Compound & Symmetry & System & Theory & Remark & Result \\
\hline
C$_8$H$_7$NO$_2$ & P2$_1$ & at 0.5 GPa & PET-MAD-S 1.6+D3(BJ) (machine-learned potential) & - & lowest optical phonon frequency at Γ (imaginary shown as negative) 49.73 cm-1 \\
Sr$_2$NiCu & P6$_3$/mmc & - & MACE-MPA-0 (machine-learned potential) & - & lowest optical phonon frequency at Γ (imaginary shown as negative) 19.29 cm-1 \\
CSi$_7$ & P$\bar{4}$m2 & - & SevenNet-0 (machine-learned potential) & - & lowest optical phonon frequency at Γ (imaginary shown as negative) 127.3 cm-1 \\
xenon (Xe) & P6$_3$/mmc & at 1.5 GPa & rVV10 & - & lowest optical phonon frequency at Γ (imaginary shown as negative) 34.47 cm-1 \\
Cd$_6$S$_2$SeTe$_3$ & P3m1 & - & Stillinger-Weber (force field) & - & lowest optical phonon frequency at Γ (imaginary shown as negative) 30.91 cm-1 \\
Fe$_6$GaGe & P4/mmm & - & DFT-PBEsol & - & lowest optical phonon frequency at Γ (imaginary shown as negative) 151.1 cm-1 \\
Ti2TaVGe2 & Immm & - & MACE-MPA-0 (machine-learned potential) & - & lowest optical phonon frequency at Γ (imaginary shown as negative) 117.4 cm-1 \\
V8Nb & I4/mmm & - & MACE-MPA-0 (machine-learned potential) & - & lowest optical phonon frequency at Γ (imaginary shown as negative) 123.1 cm-1 \\
Ca5Pt2Sn & I4/mcm & - & DFT-PBEsol & - & lowest optical phonon frequency at Γ (imaginary shown as negative) 58.91 cm-1 \\
tristrontium diarsenide (Sr$_3$As$_2$) & P$\bar{3}$m1 & - & PET-OMat-S (machine-learned potential) & doubtful: it relaxed to a cell whose proportions differ from the given one's by over 8% & lowest optical phonon frequency at Γ (imaginary shown as negative) 78.38 cm-1 \\
Ce2AsCl2I & P4mm & - & PET-OMat-S (machine-learned potential) & - & lowest optical phonon frequency at Γ (imaginary shown as negative) 36.50 cm-1 \\
CmCl3 & P63/m & +1.2% shear strain between [11-20] and [1-100] & DFT-PBEsol & - & lowest optical phonon frequency at Γ (imaginary shown as negative) 65.21 cm-1 \\
Mg$_2$LaSbO$_6$ & R3 & - & DFT-PBEsol & - & lowest optical phonon frequency at Γ (imaginary shown as negative) 118.2 cm-1; average high-frequency dielectric constant 4.065; n$_∞$ (orientational average) 2.016; extraordinary minus ordinary refractive index -0.053 \\
LaLuNi$_4$Ga$_2$ & P$\bar{6}$m2 & - & hybrid DFT (HSE06) & - & lowest optical phonon frequency at Γ (imaginary shown as negative) 53.13 cm-1 \\
Mg$_2$Al$_2$O$_5$ & P6$_3$/mmc & - & MACE-MPA-0 (machine-learned potential) & - & lowest optical phonon frequency at Γ (imaginary shown as negative) 55.93 cm-1 \\
FeNbF$_6$ & Fm$\bar{3}$m & - & PET-OMat-S (machine-learned potential) & - & lowest optical phonon frequency at Γ (imaginary shown as negative) 29.08 cm-1 \\
RhPt$_5$ & Cmmm & - & hybrid DFT (HSE06) & - & lowest optical phonon frequency at Γ (imaginary shown as negative) 100.0 cm-1 \\
Sr$_2$SnCl$_8$ & C2/m & - & PET-MAD-S 1.6+D3(BJ) (machine-learned potential) & - & lowest optical phonon frequency at Γ (imaginary shown as negative) 37.55 cm-1 \\
Si$_2$H$_2$Cl$_4$ & P2$_1$/c & at 3 GPa & SevenNet-0+D3(BJ) (machine-learned potential) & - & lowest optical phonon frequency at Γ (imaginary shown as negative) 38.91 cm-1 \\
Cd3Hg3SSe5 & Cm & - & MACE-MPA-0 (machine-learned potential) & - & lowest optical phonon frequency at Γ (imaginary shown as negative) 18.80 cm-1 \\
potassium tetrachloroplumbate(II) (K$_2$PbCl$_4$) & C2/m & - & DFT (r2SCAN) & - & lowest optical phonon frequency at Γ (imaginary shown as negative) 50.09 cm-1 \\
W$_5$Rh & P4/mmm & - & SevenNet-0 (machine-learned potential) & - & lowest optical phonon frequency at Γ (imaginary shown as negative) 62.75 cm-1 \\
MnNi$_2$Co & I4/mmm & - & SevenNet-l3i5 (machine-learned potential) & - & lowest optical phonon frequency at Γ (imaginary shown as negative) 168.6 cm-1 \\
CrFeB$_4$ & P6/mmm & - & DFT-PBEsol & - & lowest optical phonon frequency at Γ (imaginary shown as negative) 107.7 cm-1 \\